inward diffusion of F at the Si-terminated C49-TiSi2(021) surface, axes a < c < b, 1.2 F atoms/nm², from its most stable site up to 2.37 Å deep to that 2.37 to 4.73 Å deep by rev-vdW-DF2 (remark: not checked against measurements; the real surface would probably be partly covered by its own adatoms; a host atom moved far off its site; metastable, as a structure with a displaced host atom lies lower; a lower route may have been missed) → energy barrier for the entire pathway, neglecting zero-point vibrational energy 1.07 eV, shift in activation energy due to zero-point vibrations 0 eV, pre-exponential factor k0 of the rate coefficient at 300 °C 3.7e+12 s⁻¹
Hf on Mo's site near the interface of amorphous HfO2 on monolayer MoS2, 3.0 Å into the monolayer MoS2 from interface 2, at a site bonded to 6 S by HSE06+D3(BJ) (remark: one site in one model) → integrated spin density in charge state -2 0.00 μB, shortest bond length of the Hf atom, to S, charge state -2 2.467 Å, IAO partial charge on Hf (charge state -2) 0.31 e
otherwise clean germanium (001)-(2×1) surface, reaction Cl* + H* → HCl(g) (recombinative desorption) at facing atoms of two dimer rows (Ge-Cl and Ge-H), lateral cell area of 2.56 nm² by RPBE//r²SCAN+rVV10 (remark: not checked against measurements) → ΔE_rxn (separated products) 0.99 eV, energy of reaction to the adsorbed products (desorption not included) 0.97 eV, desorption energy E_des (gaseous product) 0.03 eV
gaseous NbCl5(NCMe), name: (acetonitrile)pentachloroniobium by ωB97X-D3(BJ) → Nb partial atomic charge (Hirshfeld) 0.72 e, minimum Hirshfeld charge on a single Cl atom -0.20 e, highest Hirshfeld charge on any Cl atom -0.13 e, ligand charge (Hirshfeld), acetonitrile 0.22 e
amorphous Al3O3N, one Ne atom, at one cell's lowest site, centred 2.18 Å from the nearest atom of the undisturbed glass, closest contact Ne to Al 2.27 Å by r²SCAN on r²SCAN+rVV10 geometries (remark: not checked against measurements; a learned potential made the glass) → E_sol (vs. free gas, < 0 if bound) 0.75 eV
pristine (100) facet of MgO, one impact of a neutral 50 eV Ar atom, perpendicular impact 0.1 Å from the topmost atom (O), trajectory 0.09 Å from O at the top and 0.10 Å from Mg at −2.1 Å relative to the top, substrate T = 0 K by RPBE molecular dynamics (remark: not checked against measurements; one trajectory, not a mean) → final kinetic energy of the scattered Ar atom 7.20 eV, percentage of initial kinetic energy retained by the reflected argon 14.4 %
monoclinic HfO₂, La_Hf defect, charge state -1 by HSE06 (partly with r²SCAN force constants) + T-matrix (remark: not checked against measurements; the defect's scattering is probably a little low; a charged defect's resonance can depend on the cell's size; the host's anharmonic force constants fit less well than usual) → f_res,min from the phonon scattering phase shifts, sharp or broad resonance 3.0 THz
hydroxylated α-cristobalite SiO₂(101) (single silanols, 4.9 OH/nm²), reaction O-Pd(acac)* + N2H4 → O-Pd(NHNH2)* + Hacac (co-reactant's ligand exchange; following O-H* + Pd(acac)2 → O-Pd(acac)* + Hacac; the grafted Pd is bonded to one O and one OH of the surface), lateral cell size 1.63 nm² by r²SCAN+rVV10 (remark: this method missed its lab check on barriers; a barrierless path may exist; the path ends above the lowest product, and the step's own rise may be far lower) → maximum rise in energy from any state to a later one on the full reaction and desorption profile 2.77 eV
Na at the coincidence interface of Cu(111) with Ru(0001), one solute atom per 0.72 nm², matched at 13:12 surface cells, rotated by 16.1°, Ru strained by -2.7% and -2.7% by r2SCAN (remark: not checked against measurements; an idealized interface, with no sites tried inside the Ru) → segregation energy at the preferred site with respect to the substitutional position in bulk Cu (negative = exothermic) -0.26 eV
Mo/Si-terminated tetragonal MoSi₂(110) surface with one top-plane Si atom replaced by Sc by rev-vdW-DF2 (remark: this method missed its lab check on pure metals) → ΔE_sub (Sc from Sc(s), Si to Si(s)) -0.46 eV, solute segregation energy (zero at the corresponding site 4.5 Å deep, negative where this site is more stable) -1.52 eV
*CH₂CHCHC → *CHCHCHC + *H over Ir(100) by r²SCAN+rVV10//rev-vdW-DF2 (remark: not checked against measurements) → energy change of the surface reaction, each species adsorbed on its own -0.54 eV
HfS2 (P-3m1) with Cl on 2.08% of the S sites (6.2×10²⁰ cm⁻³), bulk layered crystal, periodic array of neutral dopants, at the undoped r2SCAN+rVV10 lattice, no spin-orbit coupling by r²SCAN on r²SCAN+rVV10 geometries (remark: the same calculation in HSE06 missed its lab check) → theoretical dopant-induced band-gap change ΔEg between host-derived band edges 0.035 eV
reaction Cu(P(CH3)3)(acac)* + H* → Cu(P(CH3)3)* + Hacac* on Al/Cu-terminated η2-CuAl(001) (axes b < c < a), Hacac: acetylacetone (enol), acac: acetylacetonate by harmonic transition-state theory on optB88-vdW//rev-vdW-DF2 (remark: the same calculation in rev-vdW-DF2 missed its lab check on barriers; the path's real top is probably higher; only an estimate, as no saddle converged) → log₁₀(k1/s⁻¹), forward step, per site with θ = 1 for each adsorbed reactant, T = 200 °C -4.2, log₁₀(k1/s⁻¹), forward step, per site with θ = 1 for each adsorbed reactant, T = 300 °C -1.2, log₁₀(k1/s⁻¹), forward step, per site with θ = 1 for each adsorbed reactant, T = 400 °C 0.9, log10(k_rev/s⁻¹) at 300 °C, per site at unit coverages -1.0
first transition state in the aqueous cleavage of the In-O bond of In(OH)2(H2O)-OSi(OH)3 (a cluster model of a silicate of In) by H2O2 (keeping its O-O bond), 3 further explicit waters, etchant at 1 mol/L, a path on which the metal first binds the new group; at this point: In-O forms by ωB97M-V/SMD//B3LYP-D4 → Wiberg bond index of the In–O bond to the leaving group 0.43, IAO atomic charge at the In centre 1.59 e, partial charge on the leaving oxygen from intrinsic atomic orbital analysis -1.05 e, forming-bond In–O Wiberg index 0.08
polar orthorhombic (Pca21) HfO₂ with La on 3.12% of the cation sites and H on 1.56% of the anion sites, relaxed lattice parameters and positions (zero stress), one Hf₃₁LaO₆₃H SQS, no configurational averaging by PBEsol (remark: not checked against measurements) → arithmetic mean of the Voigt and Reuss bulk moduli 214 GPa, Hill average of the shear modulus, μH 109 GPa
amorphous indium gallium zinc oxide with an atomic ratio of In:Ga:Zn = 1:3:6, Zn atom (bonded to 4 O; to 5 O without the defect; 3.75 Å from the defect) at interstitial H (charge -1; as a hydroxyl; nearest metals Zn at 2.6 Å, Zn at 2.7 Å, Zn at 2.9 Å, Ga at 3.0 Å and In at 3.2 Å) by LAK on r²SCAN geometries (remark: such values missed their lab check; a learned potential made the glass; it may ionize in a larger cell; metals trap two of the electrons, and in HSE06 such forms are almost never as stable as charge +1) → C_Q (e²qQ/h) of ⁶⁷Zn 16.4 MHz
orthorhombic Ni₂Si (space group Pnma), Pᵢ defect, most stable site, P takes a site of Si and pushes that atom out, P next to 9 Ni, host Ni/Si displaced off the lattice sites, P taken from P2 gas by PBEsol on rescaled r²SCAN geometries (remark: not checked against measurements; the lowest interstitial has a host atom off its site, which may take a high barrier to reach; in the undisturbed crystal it would dissolve less, bind to vacancies more strongly and perhaps move faster) → energy of solution ΔE_sol (ZPE not included) 1.97 eV, solution energy including r2SCAN zero-point energy 2.02 eV
Cl at the (112̄3)[11̄00] symmetric tilt grain boundary in hcp Ru, Ru-site substitution, solute areal density 1.21 nm⁻² by r2SCAN → d_min(Cl-Ru) 2.29 Å, net atomic charge of the Cl solute from Bader analysis -0.52 e, grain boundary expansion relative to the clean boundary, measured along the boundary normal 0.03 Å
amorphous indium gallium zinc oxide with an atomic ratio of In:Ga:Zn = 2:1:1, In atom (neighbours O at 2.07, 2.15, 2.15, 2.17, 2.20 and 2.23 Å; nearest metal Zn at 2.86 Å), quenched sample no. 8, free of defects by HSE06 ΔSCF on r²SCAN geometries (remark: not checked against measurements; a learned potential made the glass) → EB(In 3d) − ⟨EB(In 3d, defect-free film)⟩ -0.62 eV
aqueous Ge–O bond hydrolysis in the SiGe oxide cluster model Ge(OH)₃-OSiH₃, microsolvated by 6 additional waters, in pure water, associative channel by ωB97M-V/SMD//B3LYP-D4 (remark: this method missed its lab check) → relative electronic energy of the pre-reactive complex (separated reactants set to zero) -55.7 kJ/mol, electronic energy change from the separated reactants to the first transition state (forming the Ge-O bond) -46.3 kJ/mol, electronic energy of adduct IM1 with respect to the separated reactants -53.5 kJ/mol, electronic energy of TS2 (H transfer) relative to the separated reactants -31.8 kJ/mol, electronic energy of the second intermediate (adduct) relative to the isolated reactants -31.8 kJ/mol, electronic energy ΔE of the third TS (transfer of H) measured from the isolated reactants -24.4 kJ/mol
gas-phase protonolysis TS for GeH(NH₂)₃ + NH₃ → Ge(NH₂)₄ + H₂, on the singlet surface by ωB97X-D3(BJ) → distance between the Ge and H atoms of the bond being broken 2.09 Å, MBO of the breaking Ge–H bond 0.41, distance between the H and N atoms of the bond being broken 1.19 Å, MBO of the breaking H–N bond 0.52, incipient Ge–N bond distance 1.98 Å, Mayer bond order of the forming Ge-N bond 0.67
INT3 species formed when aqueous H₃PO₄ cleaves the Ta-O bond of the Ta₂O₅ cluster model TaO(OH)₂-OTaO(OH)₂, 4 further explicit waters, etchant at 1 mol/L, a path on which the metal first binds the new group; at this point: with the bond whole and a new group other than water on the metal by ωB97M-V/SMD//B3LYP-D4 → Wiberg bond index of the Ta–O bond to the leaving group 0.46, IAO atomic charge at the Ta centre 2.00 e, partial charge on the leaving oxygen from intrinsic atomic orbital analysis -0.81 e
amorphous InGaO_x (In/Ga = 1/1), 14 O atoms (those within 4 Å of the defect) at an O vacancy holding one H (charge +1; as H on metal; the missing O was bonded to 1 In and 2 Ga; nearest metals Ga at 1.6 Å, In at 2.1 Å, Ga at 2.1 Å, In at 3.5 Å and Ga at 3.7 Å) by r2SCAN (remark: not checked against measurements; a learned potential made the glass; without the cell's charged background, about 0.2 eV higher per unit of positive charge) → average O 1s XPS binding-energy shift (initial-state approximation, referenced to the same atoms without the defect) 0.24 eV
Si(100)-(2×1):H with H–Si–Si–H dimers, C atom (in C5H7CuO2; bonded to 3 H and C; one of 2 alike) of the adsorbed product of the step Si-H* + Cu(acac)2 → Si-Cu(acac)* + Hacac, adsorbed at an areal density of 0.85/nm² by r²SCAN on r²SCAN+rVV10 geometries (remark: the product may have lower forms) → Q_Bader of C (ground state) -0.05 e, C Bader charge (core-hole state, incl. hole charge) -1.15 e, core-hole-induced increase in the adsorbate's Bader electron count (overestimates CT) 0.19
one oxygen atom introduced into the amorphous TaB₂ structure, in one cell, at the most stable site, with nearby atoms B 1.43, Ta 2.07, Ta 2.12, Ta 2.31 Å away by r2SCAN (remark: a learned potential made the glass) → q_Bader(O) -1.49 e, estimated partial volume per O atom 8.7 Å3, Δr_max over all host atoms (found for B) 1.36 Å
amorphous In-Ga-Zn oxide (In:Ga:Zn = 4:1:1), In atom (bonded to 5 O; 3.35 Å from the defect) at interstitial H (charge +1; as a hydroxyl; nearest metals Ga at 2.6 Å, In at 2.6 Å, In at 2.8 Å, In at 3.0 Å and In at 3.3 Å) by HSE06 on r²SCAN geometries (remark: such values missed their lab check, which had only other elements; a learned potential made the glass; the structure isn't a minimum in HSE06; includes a lasting rearrangement of the glass) → ¹¹⁵In NMR quadrupolar coupling parameter C_Q -352 MHz
CH₃NH on the Al/Ru-terminated (110) surface of RuAl by RPBE//rev-vdW-DF2 (remark: the same calculation in rev-vdW-DF2 missed its lab check) → formation energy w.r.t. CH₄(g) + NH₃(g) + H₂(g) 1.05 eV
GaAlAs₂:Te (P-4m2, [Te] = 6.8×10²⁰ cm⁻³, 3.12% of As sites), periodically doped ordered alloy, neutral impurities, r2SCAN cell parameters from before doping, excluding SOC by TASK on r²SCAN geometries (remark: not checked against measurements) → number of conduction-band electrons per donor 1
Mo substituting for Co at the coincidence interface of Si-terminated CoSi2(111) with two sheets of graphene, one solute atom per 1.10 nm², matched at 3:7 surface cells, rotated by 10.9°, graphene strained by 0.1% and 0.1% by rev-vdW-DF2 (remark: the same calculation in r2SCAN missed its lab check; an idealized interface, with no sites tried inside the graphene; a lower, rearranged form isn't counted) → Rice-Wang change in work of separation per solute atom, solute on the CoSi₂ fracture surface (negative if embrittling) -0.01 eV
amorphous indium gallium zinc oxide with an atomic ratio of In:Ga:Zn = 2:1:3, O atom (bonded to 1 In, 1 Ga and 2 Zn; 3.05 Å from the defect) at interstitial H (charge -1; as a hydroxyl; nearest metals Zn at 2.3 Å, In at 2.5 Å, Zn at 2.6 Å, In at 2.8 Å and In at 2.8 Å) by r2SCAN (remark: not checked against measurements; a learned potential made the glass; it may ionize in a larger cell; metals trap two of the electrons, and in HSE06 such forms are almost never as stable as charge +1; without the cell's charged background, about 0.2 eV higher per unit of positive charge; with the core hole its sign may differ) → ΔEB(O 1s, initial state) with respect to the pristine-film O average 0.31 eV, O 1s binding energy shift without final-state effects, relative to the same atom in the absence of the defect 0.10 eV
interstitial oxygen in the subsurface region of stepped Rh(211), least strongly bound atom of the O adlayer (5.6 nm⁻², 4 per cell), lowest-energy site at a depth of 2.15 to 4.3 Å, other adatoms remaining on the surface by BEEF-vdW on rescaled rev-vdW-DF2 geometries (remark: the same calculation in rev-vdW-DF2 missed its lab check on pure metals) → energy with respect to surface-adsorbed O 2.66 eV
amorphous GaZnO_x (Ga/Zn = 1/1), O atom (bonded to 1 Ga and 2 Zn; 3.22 Å from the defect) at an O vacancy (charge +2; the missing O was bonded to 2 Ga and 1 Zn; nearest metals Ga at 1.8 Å, Zn at 2.5 Å, Ga at 2.6 Å, Ga at 2.7 Å and Ga at 3.4 Å) by r2SCAN (remark: such values missed their lab check; a learned potential made the glass; includes a lasting rearrangement of the glass) → NQCC C_Q for ¹⁷O 5.23 MHz, asymmetry parameter η of the electric field gradient tensor 0.75